DFT results

When Cd3ZnTe2Se2 (Amm2) is calculated with Stillinger-Weber (force field), the volume per atom is 29.3 Å3/atom. When RbAgCuBr4 (P42/mmc) is calculated with RPBE, the density of states within about 0.4 eV of the Fermi energy is 0.307 states/eV per atom. When Bi1 K1 Te2 (R$\bar{3}$m, rhombohedral) (+1.6% (0001) biaxial strain, out-of-plane dimension fixed) is calculated with HSE06@PBE, the calculated energy band gap is 1.48 eV. We ran PBE on Mg1 S4 Sn3 (R$\bar{3}$m, rhombohedral) and found that its density of states within about 0.2 eV of the Fermi energy is 0.023 states/eV per atom. When a 2D form of Pt1 S4 Sn1 (under an in-plane biaxial strain of +0.5%) is calculated with PBE, the ΔE vs. the undeformed cell is 0.446 meV/atom and the average in-plane stress (tensile positive) is 0.482 N/m. When RhCd2 (P4/mmm) (+1.6% biaxial strain in the (001) plane) is calculated with PBE, the density of states within about 0.2 eV of the Fermi energy is 0.391 states/eV per atom and the average electron speed at the Fermi level is 7.009 10⁵ m/s. We ran PBE on 2H-InCuO$_{2}$ (3 GPa) (remark: doubtful) and found that its harmonic average of the effective mass of holes over crystal directions is 2.887 m0. When Br1 Cl1 In1 K1 (P4mm, tetragonal) ((100) plane strained biaxially by +1%) is calculated with PBE, the ΔE vs. the undeformed cell is 0.943 meV/atom and the ⟨σ$_{∥}$⟩ (tension positive) is 0.494 GPa. When KLaSn2O6 (P4/mmm) (-1% biaxial strain in the (110) plane) is calculated with PBE, the ε$_{zz}$ (z normal to the (110) plane) is 0.713 %. When Al1 B1 N2 (P$\bar{4}$m2, tetragonal) is calculated with r²SCAN (remark: doubtful: it includes the strain energy of another functional's geometry), the relative energy vs. the C2 polymorph is 108.9 meV/atom. When Ga1 In3 Se4 (P3m1, trigonal) ((0001) plane strained biaxially by -1%) is calculated with PET-OMat-S+D3(BJ) (machine-learned potential) (remark: without LO-TO splitting), the highest Γ-point phonon frequency is 258 cm^-1. When Cd2 Mg1 Se3 (I$\bar{4}$m2, tetragonal) is calculated with PET-OMat-S+D3(BJ) (machine-learned potential), the volume per atom is 27.7 Å3/atom. We ran r²SCAN on B2 LaZn ((111) plane strained biaxially by -3%) and found that its lowest optical phonon frequency at Γ (imaginary shown as negative) is 109.6 cm^-1. When LuSi2NbO8 (I-4m2) is calculated with PBEsol, the harmonic average of the effective mass of holes over crystal directions is 2.332 m0. We ran LDA+U on Se4 Ti1 Zr1 (P$\bar{4}$m2, tetragonal) (remark: doubtful: the gap is so narrow that the bands may be crossed or inverted) and found that its calculated direct gap E$_{g}$,dir is 0.174 eV. When Co4 Hf1 Si4 V1 (Cmmm, orthorhombic) is calculated with RPBE (remark: doubtful), the volume per atom is 13.4 Å3/atom.